Computed values

amorphous InGaZnO4 (cooled at 270 K/ps), Ga atom (bonded to 4 O; 3.62 Å from the defect) at an O vacancy with one H 4.0 Å away (charge -1; as H on metal; the missing O was bonded to 2 In and 1 Ga; the metals nearest to the vacant site are Zn at 1.7 Å, In at 2.0 Å, In at 2.5 Å, Zn at 3.0 Å and Ga at 3.5 Å); HSE06 on r²SCAN geometries (remark: such values missed their lab check; a learned potential made the glass; it may ionize in a larger cell; metals trap two of the electrons, and in HSE06 such forms are almost never as stable as charge +1; the sign means little, as η is near 1); C_Q(⁷¹Ga) -18.3 MHz
glassy Ga2O3, Ga atom (bonded to 5 O; 3.79 Å from the defect) at interstitial H (charge -1; as H on metal; nearest metals Ga at 1.6 Å, Ga at 2.8 Å, Ga at 2.9 Å, Ga at 3.0 Å and Ga at 3.2 Å); r2SCAN meta-GGA (remark: such values missed their lab check; a learned potential made the glass; usually not the lowest form at this charge); C_Q(⁷¹Ga) -13.2 MHz; EFG asymmetry parameter η 0.55
a-GaZnO (Ga:Zn = 2:1), Ga atom (with a share of the trapped electrons; neighbours O at 1.84, 1.85 and 1.95 Å; nearest metal Ga at 2.43 Å; 1.62 Å from the defect) at an O vacancy (charge 0; the missing O was bonded to 2 Ga and 2 Zn; nearest metals Ga at 1.6 Å, Ga at 1.8 Å, Zn at 2.5 Å, Zn at 2.6 Å and Zn at 2.8 Å); r2SCAN meta-GGA (remark: such values missed their lab check; a learned potential made the glass); C_Q(⁷¹Ga) -19.1 MHz; EFG asymmetry parameter η 0.56
In-Ga-Zn oxide (amorphous, 1:4:1 metal atomic ratio), Ga atom (bonded to 4 O; to 6 O without the defect; 3.97 Å from the defect) at interstitial H (charge -1; as H on metal; nearest metals In at 1.9 Å, In at 2.1 Å, Ga at 2.8 Å, In at 3.0 Å and Ga at 3.0 Å); HSE06 on r²SCAN geometries (remark: such values missed their lab check; a learned potential made the glass; usually not the lowest form at this charge); C_Q(⁷¹Ga) 22.8 MHz
a-InGaO (In:Ga = 1:5), Ga atom (bonded to 4 O; 3.42 Å from the defect) at interstitial H (charge +1; as a hydroxyl; nearest metals Ga at 2.5 Å, Ga at 2.6 Å, In at 2.8 Å, Ga at 2.8 Å and In at 2.9 Å); LAK on r²SCAN geometries (remark: such values missed their lab check; a learned potential made the glass); C_Q(⁷¹Ga) -11.7 MHz
amorphous Ga-Zn oxide (Ga:Zn = 1:2), Ga atom (bonded to 4 O; 3.97 Å from the defect) at an O vacancy holding one H (charge -1; as H on metal; the missing O was bonded to 4 Zn; nearest metals Zn at 1.8 Å, Zn at 1.8 Å, Zn at 2.0 Å, Zn at 2.2 Å and Ga at 3.1 Å); HSE06 on r²SCAN geometries (remark: such values missed their lab check; a learned potential made the glass; it may ionize in a larger cell; metals trap two of the electrons, and in HSE06 such forms are almost never as stable as charge +1); C_Q(⁷¹Ga) 13.5 MHz
a-InGaO (In:Ga = 2:1), Ga atom (bonded to 5 O; 2.86 Å from the defect) at an O vacancy (charge 0; the missing O was bonded to 2 In and 2 Ga; nearest metals In at 1.7 Å, Ga at 1.7 Å, In at 2.1 Å, Ga at 2.9 Å and Ga at 3.6 Å); LAK on r²SCAN geometries (remark: such values missed their lab check; a learned potential made the glass; includes a lasting rearrangement of the glass); C_Q(⁷¹Ga) -20.7 MHz
In-Ga-Zn oxide (amorphous, 1:3:2 metal atomic ratio), Ga atom (bonded to 5 O; 3.72 Å from the defect) at an O vacancy (charge 0; the missing O was bonded to 2 Ga and 2 Zn; nearest metals Zn at 1.5 Å, Ga at 1.5 Å, Zn at 2.3 Å, Ga at 2.3 Å and Ga at 3.5 Å); HSE06 on r²SCAN geometries (remark: such values missed their lab check; a learned potential made the glass); C_Q(⁷¹Ga) -17.3 MHz
amorphous In-Ga oxide (In:Ga = 1:2), Ga atom (bonded to 5 O; 3.29 Å from the defect) at an O vacancy holding one H (charge -1; as H on metal; the missing O was bonded to 1 In and 2 Ga; nearest metals Ga at 1.7 Å, Ga at 1.9 Å, In at 2.2 Å, In at 3.2 Å and Ga at 3.5 Å); LAK on r²SCAN geometries (remark: such values missed their lab check; a learned potential made the glass; the structure isn't a minimum in HSE06; metals trap two of the electrons, and in HSE06 such forms are almost never as stable as charge +1); C_Q(⁷¹Ga) 10.9 MHz
In-Ga-Zn oxide (amorphous, 2:1:1 metal atomic ratio), Ga atom (bonded to 4 O; 3.43 Å from the defect) at an O vacancy holding one H (charge -1; as H on metal; the missing O was bonded to 1 In, 1 Ga and 1 Zn; nearest metals Ga at 1.5 Å, In at 1.9 Å, Zn at 2.4 Å, Ga at 3.4 Å and Ga at 3.6 Å); LAK on r²SCAN geometries (remark: such values missed their lab check; a learned potential made the glass; it may ionize in a larger cell; metals trap two of the electrons, and in HSE06 such forms are almost never as stable as charge +1); C_Q(⁷¹Ga) 18.6 MHz
In-Ga-Zn oxide (amorphous, 4:1:1 metal atomic ratio), Ga atom (bonded to 4 O at 1.84 to 1.90 Å), defect-free, quenched sample 6; r2SCAN meta-GGA (remark: such values missed their lab check; a learned potential made the glass); C_Q(⁷¹Ga) 17.9 MHz; EFG asymmetry parameter η 0.71
In-Ga-Zn oxide (amorphous, 1:1:4 metal atomic ratio), Ga atom (bonded to 4 O at 1.82 to 1.88 Å), defect-free, quenched sample 5; HSE06 on r²SCAN geometries (remark: such values missed their lab check; a learned potential made the glass); C_Q(⁷¹Ga) 11.2 MHz
In-Ga-Zn oxide (amorphous, 1:3:6 metal atomic ratio), Ga atom (bonded to 5 O; to 4 O without the defect; 3.46 Å from the defect) at interstitial H (charge -1; as H on metal; nearest metals Zn at 1.7 Å, Zn at 1.9 Å, Zn at 2.0 Å, Zn at 3.1 Å and Zn at 3.4 Å); HSE06 on r²SCAN geometries (remark: such values missed their lab check; a learned potential made the glass; usually not the lowest form at this charge; includes a lasting rearrangement of the glass); C_Q(⁷¹Ga) -14.7 MHz
a-GaZnO (Ga:Zn = 5:1), Ga atom (bonded to 4 O; 3.44 Å from the defect) at interstitial H (charge -1; as a hydroxyl; nearest metals Ga at 2.4 Å, Ga at 2.5 Å, Ga at 2.6 Å, Ga at 3.1 Å and Ga at 3.2 Å); HSE06 on r²SCAN geometries (remark: such values missed their lab check; a learned potential made the glass; metals trap two of the electrons; includes a lasting rearrangement of the glass); C_Q(⁷¹Ga) -11.0 MHz
In-Ga-Zn oxide (amorphous, 2:3:1 metal atomic ratio), Ga atom (bonded to 5 O; 3.54 Å from the defect) at interstitial H (charge +1; as a hydroxyl; nearest metals Ga at 2.4 Å, Ga at 2.5 Å, Ga at 2.6 Å, In at 2.8 Å and Zn at 2.8 Å); HSE06 on r²SCAN geometries (remark: such values missed their lab check; a learned potential made the glass; the sign means little, as η is near 1); C_Q(⁷¹Ga) 17.0 MHz
In-Ga-Zn oxide (amorphous, 1:2:1 metal atomic ratio), Ga atom (bonded to 5 O at 1.88 to 2.01 Å), defect-free, quenched sample 8; r2SCAN meta-GGA (remark: such values missed their lab check; a learned potential made the glass; the sign means little, as η is near 1); C_Q(⁷¹Ga) 10.1 MHz; EFG asymmetry parameter η 0.91
a-InGaO (In:Ga = 1:1), Ga atom (bonded to 4 O at 1.83 to 1.85 Å), defect-free, quenched sample 5; r2SCAN meta-GGA (remark: such values missed their lab check; a learned potential made the glass); C_Q(⁷¹Ga) -7.1 MHz; EFG asymmetry parameter η 0.70
In-Ga-Zn oxide (amorphous, 2:1:2 metal atomic ratio), Ga atom (bonded to 5 O; 3.56 Å from the defect) at an O vacancy holding two H (charge 0; as two H on metals; the missing O was bonded to 2 In and 1 Zn; nearest metals Zn at 2.0 Å, In at 2.1 Å, Zn at 2.9 Å, In at 3.1 Å and Zn at 3.4 Å); LAK on r²SCAN geometries (remark: such values missed their lab check; a learned potential made the glass; includes a lasting rearrangement of the glass); C_Q(⁷¹Ga) -23.3 MHz
In-Ga-Zn oxide (amorphous, 2:1:3 metal atomic ratio), Ga atom (bonded to 4 O; 3.51 Å from the defect) at an O vacancy (charge +2; the missing O was bonded to 2 In and 2 Zn; nearest metals In at 2.3 Å, In at 2.6 Å, Zn at 2.7 Å, Zn at 3.0 Å and Zn at 3.1 Å); LAK on r²SCAN geometries (remark: such values missed their lab check; a learned potential made the glass); C_Q(⁷¹Ga) -7.0 MHz
amorphous In-Ga-Zn oxide (In:Ga:Zn = 5:1:6), Ga atom (bonded to 4 O at 1.82 to 1.88 Å), defect-free, quenched sample 6; r2SCAN meta-GGA (remark: such values missed their lab check; a learned potential made the glass); C_Q(⁷¹Ga) -9.1 MHz; EFG asymmetry parameter η 0.18
a-InGaO (In:Ga = 3:1), Ga atom (bonded to 6 O at 1.87 to 2.17 Å), defect-free, quenched sample 5; r2SCAN meta-GGA (remark: such values missed their lab check; a learned potential made the glass); C_Q(⁷¹Ga) 13.5 MHz; EFG asymmetry parameter η 0.65
a-GaZnO (Ga:Zn = 1:5), Ga atom (with a share of the trapped electrons; neighbours O at 1.88, 1.90 and 1.91 Å; nearest metal Ga at 2.55 Å; 1.47 Å from the defect) at an O vacancy (charge 0; the missing O was bonded to 2 Ga and 1 Zn; nearest metals Ga at 1.5 Å, Ga at 1.5 Å, Zn at 2.1 Å, Zn at 3.0 Å and Zn at 3.4 Å); LAK on r²SCAN geometries (remark: such values missed their lab check; a learned potential made the glass); C_Q(⁷¹Ga) -14.6 MHz; EFG asymmetry parameter η 0.72
amorphous Ga-Zn oxide (Ga:Zn = 1:1), Ga atom (with a share of the trapped electrons; neighbours O at 1.89, 1.90 and 1.97 Å; nearest metal Zn at 2.56 Å; 1.52 Å from the defect) at an O vacancy (charge 0; the missing O was bonded to 1 Ga and 2 Zn; nearest metals Ga at 1.5 Å, Zn at 1.8 Å, Zn at 2.1 Å, Ga at 2.8 Å and Ga at 3.3 Å); HSE06 on r²SCAN geometries (remark: such values missed their lab check; a learned potential made the glass); C_Q(⁷¹Ga) 38.9 MHz; EFG asymmetry parameter η 0.41